First-principles data

LAK run on rutile NiF2 (space group P42/mnm, tetragonal), +1.2% (001) biaxial strain finished: largest single-site spin moment (m_max) = 1.758 Bohr magnetons [measured: unstrained NiF2 (tetragonal, P42/mnm): ordered moment 2 μB (for Ni, 23 K)]